* Si3C (Imm2), -1.5% biaxial strain in the (001) plane: vdW-DF3-opt2 mean density of states in a window of roughly ±0.2 eV centred on EF 0.179 states/eV per atom, strain energy 4.846 meV per atom, half-trace of the in-plane stress tensor (compression negative) -3.182 GPa
* cubic TiTaCr₄ (F-43m): r2SCAN+rVV10 mean density of states in a window of roughly ±0.2 eV centred on EF 0.555 states/eV per atom
* tetragonal BaRhIrSi₂ (I-4m2): SG4 mean density of states in a window of roughly ±0.2 eV centred on EF 0.273 states/eV per atom, Voigt–Reuss–Hill shear modulus 62.36 GPa, Hill-averaged Young's modulus 149.0 GPa, c11 216.2 GPa, c12 88.10 GPa, c13 49.10 GPa
* tetragonal SrMgAg₅ (I-4m2), +0.75% uniaxial strain along [001]: mBEEF mean density of states in a window of roughly ±0.2 eV centred on EF 0.367 states/eV per atom
* tetragonal Y₃Au₂In (P4/mmm), +1% biaxial strain in the (100) plane: DFT (r2SCAN) mean density of states in a window of roughly ±0.2 eV centred on EF 0.571 states/eV per atom, strain energy 1.576 meV per atom, half-trace of the in-plane stress tensor (compression negative) 1.036 GPa
* Ba3GaO (Pm-3m): DFT (r2SCAN) mean density of states in a window of roughly ±0.2 eV centred on EF 0.936 states/eV per atom
* orthorhombic Cd₂Ag₃ (Immm), -4.5% uniaxial strain along [001], other dimensions held: LDA (VWN) mean density of states in a window of roughly ±0.2 eV centred on EF 0.280 states/eV per atom
* hexagonal BaTiAs₂ (P6₃/mmc), +3.6% biaxial strain in the (0001) plane: TM (remark: doubtful) mean density of states in a window of roughly ±0.2 eV centred on EF 0.310 states/eV per atom
* tetragonal ordered ScP₀.₅Sb₀.₅ (P4/mmm): hybrid DFT (HSE06) mean density of states in a window of roughly ±0.2 eV centred on EF 0.081 states/eV per atom
* rhombohedral SiZrCN (R3m): DFT (r2SCAN) mean density of states in a window of roughly ±0.2 eV centred on EF 0.277 states/eV per atom, mean Fermi velocity ⟨vF⟩ 6.124 10⁵ m/s
* orthorhombic ordered Sn₀.₂₅Si₀.₇₅ (Cmcm), -3% biaxial strain in the (001) plane, other dimensions held: AM05 mean density of states in a window of roughly ±0.2 eV centred on EF 0.137 states/eV per atom
* trigonal Pt₃Ag₂Cu (P-3m1), +1% uniaxial strain along [11-20]: hybrid DFT (HSE06) mean density of states in a window of roughly ±0.2 eV centred on EF 0.312 states/eV per atom, strain energy 0.968 meV per atom, axial stress under uniaxial loading (tensile positive) 2.210 GPa
* tetragonal Ir₂PdGa₃ (P4/mmm): DFT-PBEsol mean density of states in a window of roughly ±0.2 eV centred on EF 0.245 states/eV per atom, Voigt–Reuss–Hill shear modulus 60.99 GPa, Hill-averaged Young's modulus 166.7 GPa, c11 356.5 GPa, c12 106.4 GPa, c13 177.5 GPa
* hexagonal Sc₂AlN (P6₃/mmc): WC mean density of states in a window of roughly ±0.2 eV centred on EF 0.571 states/eV per atom
* Hf2MnRh (P4/mmm), +1.6% uniaxial strain along [110]: DFT (LDA) mean density of states in a window of roughly ±0.2 eV centred on EF 0.334 states/eV per atom
* Cu5As (Cmmm), on the lattice of Fe5As: DFT (r2SCAN) (remark: doubtful: it relaxed to a cell whose proportions differ from the given one's by over 8%) mean density of states in a window of roughly ±0.2 eV centred on EF 0.277 states/eV per atom
* orthorhombic NbMo (Imma): r2SCAN-L mean density of states in a window of roughly ±0.2 eV centred on EF 0.613 states/eV per atom, mean Fermi velocity ⟨vF⟩ 6.366 10⁵ m/s, energy relative to the CsCl-type phase 7.19 meV per atom
* tetragonal Zr₂Si (I4/mcm), +0.8% biaxial strain in the (001) plane: DFT-PBEsol mean density of states in a window of roughly ±0.2 eV centred on EF 0.495 states/eV per atom, strain energy 1.859 meV per atom, half-trace of the in-plane stress tensor (compression negative) 2.070 GPa
* rhombohedral Ag₂Ni₃Sn₂ (R-3m): DFT-PBEsol mean density of states in a window of roughly ±0.2 eV centred on EF 0.463 states/eV per atom, Voigt–Reuss–Hill shear modulus 37.42 GPa, Hill-averaged Young's modulus 102.5 GPa, c11 217.0 GPa, c12 137.9 GPa, c13 75.62 GPa
* orthorhombic Sn₂Si₂CGe₃ (Amm2): MS-PBEl mean density of states in a window of roughly ±0.2 eV centred on EF 0.121 states/eV per atom
* orthorhombic HfSc₃Ni₂ (Fmm2): hybrid DFT (HSE06) mean density of states in a window of roughly ±0.2 eV centred on EF 1.028 states/eV per atom
* cubic MgAg₄Sn (F-43m): OFR2 mean density of states in a window of roughly ±0.2 eV centred on EF 0.165 states/eV per atom
* tetragonal Ir₃In (I4/mmm): hybrid DFT (HSE06) mean density of states in a window of roughly ±0.2 eV centred on EF 0.290 states/eV per atom, mean Fermi velocity ⟨vF⟩ 4.390 10⁵ m/s
* rhombohedral CSi₇ (R3m): DFT-PBEsol mean density of states in a window of roughly ±0.2 eV centred on EF 0.099 states/eV per atom